Calculated properties

1. a-InGaZnO4, O atom (bonded to 1 Ga and 3 Zn; 2.54 Å from the defect) at an O vacancy (charge +2; the missing O was bonded to 2 In and 1 Zn; nearest metals Zn at 2.0 Å, In at 2.1 Å, In at 2.3 Å, Zn at 2.7 Å and Zn at 3.1 Å): HSE06 on r²SCAN geometries (remark: such values missed their lab check; a learned potential made the glass) C_Q(¹⁷O) -1.93 MHz
2. amorphous indium-gallium oxide (1:5 In:Ga), O atom (bonded to 3 Ga; 3.16 Å from the defect) at an O vacancy holding one H (charge -1; as H on metal; the missing O was bonded to 3 Ga; nearest metals Ga at 1.8 Å, Ga at 1.9 Å, Ga at 2.2 Å, Ga at 3.3 Å and Ga at 3.9 Å): HSE06 on r²SCAN geometries (remark: such values missed their lab check; a learned potential made the glass; metals trap two of the electrons, and in HSE06 such forms are almost never as stable as charge +1) C_Q(¹⁷O) -4.71 MHz
3. a-InGaZnO (In:Ga:Zn = 2:1:2), O atom (bonded to 1 In and 3 Zn; 3.96 Å from the defect) at interstitial H (charge -1; as a hydroxyl; nearest metals Zn at 2.5 Å, In at 2.7 Å, Ga at 2.7 Å, Ga at 2.9 Å and Ga at 3.0 Å): HSE06 on r²SCAN geometries (remark: such values missed their lab check; a learned potential made the glass; it may ionize in a larger cell; metals trap two of the electrons, and in HSE06 such forms are almost never as stable as charge +1; includes a lasting rearrangement of the glass) C_Q(¹⁷O) 2.73 MHz
4. amorphous Ga2O3, O atom (bonded to 3 Ga; 2.75 Å from the defect) at an O vacancy (charge +2; the missing O was bonded to 3 Ga; nearest metals Ga at 2.2 Å, Ga at 2.3 Å, Ga at 2.7 Å, Ga at 3.3 Å and Ga at 3.8 Å): HSE06 on r²SCAN geometries (remark: such values missed their lab check; a learned potential made the glass) C_Q(¹⁷O) 7.09 MHz
5. a-InGaZnO (In:Ga:Zn = 3:1:2), O atom (bonded to 2 In and 2 Zn; 3.07 Å from the defect) at an O vacancy holding two H (charge 0; as two H on metals; the missing O was bonded to 1 In, 1 Ga and 2 Zn; nearest metals Zn at 1.9 Å, Ga at 1.9 Å, Zn at 2.2 Å, In at 2.8 Å and Ga at 3.4 Å): DFT-r2SCAN (remark: such values missed their lab check; a learned potential made the glass) C_Q(¹⁷O) -1.54 MHz, quadrupole asymmetry parameter η 0.45
6. a-InGaZnO (In:Ga:Zn = 1:2:1), O atom (bonded to 1 In and 2 Ga; 3.62 Å from the defect) at an O vacancy holding one H (charge -1; as H on metal; the missing O was bonded to 1 Ga and 3 Zn; nearest metals Zn at 1.7 Å, Zn at 1.8 Å, Zn at 2.3 Å, Ga at 2.8 Å and In at 3.5 Å): HSE06 on r²SCAN geometries (remark: such values missed their lab check; a learned potential made the glass; metals trap two of the electrons, and in HSE06 such forms are almost never as stable as charge +1) C_Q(¹⁷O) 5.52 MHz
7. a-InGaZnO (In:Ga:Zn = 5:1:6), O atom (bonded to 1 In, 1 Ga and 1 Zn; 3.07 Å from the defect) at an O vacancy (charge 0; the missing O was bonded to 1 In, 1 Ga and 2 Zn; nearest metals Ga at 1.7 Å, In at 1.8 Å, Zn at 1.9 Å, Zn at 2.8 Å and Zn at 2.9 Å): HSE06 on r²SCAN geometries (remark: such values missed their lab check; a learned potential made the glass) C_Q(¹⁷O) 4.71 MHz
8. a-InGaZnO (In:Ga:Zn = 2:1:1), O atom (bonded to 1 In and 2 Ga; 3.27 Å from the defect) at an O vacancy holding one H (charge +1; as H on metal; the missing O was bonded to 1 In and 2 Ga; nearest metals Ga at 1.8 Å, In at 2.0 Å, Ga at 2.7 Å, Zn at 3.2 Å and In at 3.3 Å): HSE06 on r²SCAN geometries (remark: such values missed their lab check; a learned potential made the glass; the sign means little, as η is near 1) C_Q(¹⁷O) -5.37 MHz
9. a-InGaZnO (In:Ga:Zn = 1:3:2), O atom (bonded to 3 Ga and 1 Zn at 1.90 to 2.04 Å), defect-free, melt-quenched sample 1: LAK on r²SCAN geometries (remark: such values missed their lab check; a learned potential made the glass) C_Q(¹⁷O) -1.08 MHz
10. amorphous gallium-zinc oxide (2:1 Ga:Zn), O atom (bonded to 3 Ga at 1.85 to 1.93 Å), defect-free, melt-quenched sample 2: DFT-r2SCAN (remark: such values missed their lab check; a learned potential made the glass) C_Q(¹⁷O) 6.30 MHz, quadrupole asymmetry parameter η 0.27
11. amorphous In-Ga-Zn oxide (In:Ga:Zn = 4:2:3), O atom (neighbours Ga at 1.84 Å (which has 3 O), Zn at 1.90 Å (4 O), In at 2.08 Å (5 O); 2.02 Å from the defect) at an O vacancy holding one H (charge +1; as H on metal; the missing O was bonded to 2 In and 2 Ga; nearest metals Ga at 1.8 Å, Ga at 2.1 Å, In at 2.5 Å, In at 2.5 Å and Zn at 3.2 Å): LAK on r²SCAN geometries (remark: such values missed their lab check; a learned potential made the glass) C_Q(¹⁷O) 5.25 MHz, quadrupole asymmetry parameter η 0.22
12. amorphous indium-zinc oxide (1:1 In:Zn), O atom (bonded to 1 In and 3 Zn; 3.67 Å from the defect) at interstitial H (charge -1; as a hydroxyl; nearest metals In at 2.3 Å, In at 2.7 Å, Zn at 2.8 Å, In at 2.8 Å and Zn at 3.0 Å): DFT-r2SCAN (remark: such values missed their lab check; a learned potential made the glass; it may ionize in a larger cell; metals trap two of the electrons, and in HSE06 such forms are almost never as stable as charge +1; includes a lasting rearrangement of the glass) C_Q(¹⁷O) -1.79 MHz, quadrupole asymmetry parameter η 0.60